Computed values

beta-trisilicon tetranitride, C$_{\mathrm{N}}$ defect, 3-fold Si-coordinated N site, mean distance 1.73 Å, total magnetic moment 0 μB for q = +1 and 1 μB for q = 0 by DFT (r2SCAN) (remark: a lower electronic state was found; one vibration describes it poorly; such values missed their lab check) -> Huang Rhys factor (charge +1, from the geometry of charge 0) 11, effective phonon energy (charge +1, along the +1/0 configuration coordinate) 60 meV, Huang Rhys factor (charge 0, from the geometry of charge +1) 72, effective phonon energy (charge 0, along the +1/0 configuration coordinate) 45 meV, emission width at 0 K (electron capture at charge +1) 0.89 eV
4H-carborundum, B$_{\mathrm{i}}$ defect, N↑ − N↓ equivalent to 0 μB at q = +3 and 1 μB at q = +2, higher-lying local minimum at q = +2 by DFT (r2SCAN) (remark: one vibration describes it poorly; such values missed their lab check) -> Huang Rhys factor (charge +3, from the geometry of charge +2) 15, effective phonon energy (charge +3, along the +3/+2 configuration coordinate) 56 meV, effective phonon energy (charge +2, along the +3/+2 configuration coordinate) 52 meV
alpha-quartz SiO2 (P3221), vacancy of O, net spin 0 μB at charge +2 and 1 μB at charge +1 by hybrid DFT (HSE06) (remark: one charge is never the lowest (negative U); one vibration describes it poorly; such values missed their lab check) -> Huang Rhys factor (charge +2, from the geometry of charge +1) 64, effective phonon energy (charge +2, along the +2/+1 configuration coordinate) 32 meV, Huang Rhys factor (charge +1, from the geometry of charge +2) 57, effective phonon energy (charge +1, along the +2/+1 configuration coordinate) 46 meV, emission width at 0 K (hole capture at charge +1) 0.73 eV
baddeleyite-type hafnium(IV) oxide, Ag$_{\mathrm{i}}$ defect, net spin moment: 1 μB for charge 0, 0 μB for charge -1 by DD-r2SCAN (remark: one charge is never the lowest (negative U); one vibration describes it poorly; such values missed their lab check) -> Huang Rhys factor (charge 0, from the geometry of charge -1) 59, effective phonon energy (charge 0, along the 0/-1 configuration coordinate) 22 meV, Huang Rhys factor (charge -1, from the geometry of charge 0) 43, effective phonon energy (charge -1, along the 0/-1 configuration coordinate) 20 meV
beta-gallium sesquioxide (C2/m, no. 12), C$_{\mathrm{i}}$ defect, N↑ − N↓ equivalent to 1 μB at q = +3 and 0 μB at q = +2, higher-lying local minimum at q = +3 by DD-r2SCAN (remark: one charge is never the lowest (negative U); one vibration describes it poorly; such values missed their lab check) -> Huang Rhys factor (charge +3, from the geometry of charge +2) 52, effective phonon energy (charge +3, along the +3/+2 configuration coordinate) 32 meV, Huang Rhys factor (charge +2, from the geometry of charge +3) 53, effective phonon energy (charge +2, along the +3/+2 configuration coordinate) 46 meV